Computed values

a freestanding (-111)-oriented monoclinic ZrO2 (P21/c) thin film with a thickness of 6 cation layers (bare, doped with 1 N for O and 1 F for O per 44 Å² cell, dopants in the middle layers) was studied in PBEsol on r²SCAN+rVV10 geometries (remark: not checked against measurements), where its nitrogen dissolution energy (HF + NH3 in, H2O out) equals 1.526 eV per N and its absolute change in vacuum-level offset upon doping equals 0.10 eV.
The band of the O-H stretch of hydrogen-bonded OH bonded to Ge (one mode per cell) at the reacting site after the step Ge-O-H* + HfCl4 → Ge-O-HfCl3* + HCl (earlier: GeCl4 binds at O-H and loses Cl as HCl, then H2O replaces the grafted group's Cl with OH, releasing HCl (three times)) on α-cristobalite SiO2(101) with 4.9 single silanols per nm² (1.6 nm² cell) was studied in rev-vdW-DF2 (remark: the product may have lower forms), where its average length of the stretching bonds equals 1.003 angstrom.